We ran HSE on a Hf<sub>Ga</sub> center in indium gallium zinc oxide in No. 10 (chemically ordered cations, lowest-energy relaxed structure in each charge state) (remark: not checked against measurements) and found that its relaxation volume at charge +1, Fermi level at the top of the valence band is 11.4 Å3, its relaxation volume in charge state +1 with the Fermi level at the conduction band minimum is 15.1 Å3, its ∂E^f/∂ε<sub>biax</sub>, (001) plane, tensile ε > 0, q = +1, E<sub>F</sub> = VBM is 44 meV/% and its dE^f/dε under [100] uniaxial tension, charge state +1, E<sub>F</sub> = E<sub>V</sub> is 15 meV/%. We ran LDA on Al<sub>0.75</sub>Sc<sub>0.25</sub>N in the layered hexagonal phase constrained flat, with anion-site O at 6.25% and compensating cation vacancies at 2.08% of cation sites (fully relaxed Al<sub>35</sub>Sc<sub>12</sub>N<sub>45</sub>O<sub>3</sub> supercell, one special quasi-random structure) (remark: not checked against measurements) and found that its unit-cell parameter a is 3.378 angstrom and its c-axis lattice parameter is 4.188 angstrom. When the reaction Ru(cyclo[CH2CHCHCHCHCH])* → Ru* + cyclo[CH2CHCHCHCHCH]* on Ru/Si-terminated CsCl-type RuSi(110) is calculated with harmonic transition-state theory on RPBE//rev-vdW-DF2 (remark: a much lower path may exist; DFT didn't follow the whole path), the log₁₀ of the forward rate constant k<sub>f</sub> (s⁻¹) at 200 °C is -12.5, the log₁₀ of the forward rate constant k<sub>f</sub> (s⁻¹) at 300 °C is -8.3, the log₁₀ of the forward rate constant k<sub>f</sub> (s⁻¹) at 400 °C is -5.3 and the log₁₀(k_−1/s⁻¹), reverse step, per site with θ = 1 for each reacting adsorbate, T = 300 °C is 6.9. We ran r²SCAN on Sn impurity at the Sigma 11 (113) symmetric tilt boundary about [1-10] in fcc Rh (area per solute atom of 0.84 nm²) (remark: this method missed its lab check) and found that its solute binding energy at the most stable site relative to a substitutional site in bulk Rh, negative if bound is -0.29 eV. When SiBr<sub>3</sub>N(CH<sub>3</sub>)<sub>2</sub> adsorbate on the silicon-terminated (111) face of TiSi<sub>2</sub> in the C54 structure is calculated with detailed balance with unit sticking on r2SCAN+rVV10//rev-vdW-DF2 (remark: the same calculation in rev-vdW-DF2 missed its lab check on binding energies), the common logarithm of the desorption rate coefficient k<sub>des</sub> in s⁻¹ at 200 °C is 11.1, the common logarithm of the desorption rate coefficient k<sub>des</sub> in s⁻¹ at 300 °C is 12.3 and the common logarithm of the desorption rate coefficient k<sub>des</sub> in s⁻¹ at 400 °C is 13.1. We ran r2SCAN+rVV10//rev-vdW-DF2 on *CH<sub>3</sub>NC(CH<sub>3</sub>)NCH<sub>2</sub> + *O → *CH<sub>3</sub>NC(CH<sub>3</sub>)NCH + *OH on Ru(0001) (remark: the same calculation in rev-vdW-DF2 missed its lab check) and found that its reaction barrier referenced to the separately adsorbed reactants is 1.61 eV. We ran r2SCAN+rVV10 on the reaction Mo(CO)6 → Mo(CO)5* + CO on TiN(111) surface with a full O monolayer at bulk-continuation N sites, one in three O present as O-H (A = 0.93 nm² per cell) (remark: the saddle may be that of another motion) and found that its Mo–O separation at the saddle point for the bond that forms is 3.80 angstrom, its d<sub>TS</sub>(Mo–C) of the bond cleaved in the reaction is 3.42 angstrom, its lower bound on the imaginary frequency of the transition state is 38 cm⁻¹ and its ZPE(TS) − ZPE(separated reactants) is -0.02 eV. When an As<sub>N</sub> center in β-trisilicon tetranitride (charge -1, spin 1/2, on the N site with 3 Si at a mean 1.74 Å, about C1 symmetry, nucleus: Si with 4 N at 1.70 to 1.73 Å, 4.75 Å from the atom with the most spin) is calculated with PBEsol on HSE06 geometries (remark: this charge is never the stable one), the ∫(ρ↑ − ρ↓) dV over the atom's Voronoi cell is 0.020 electrons.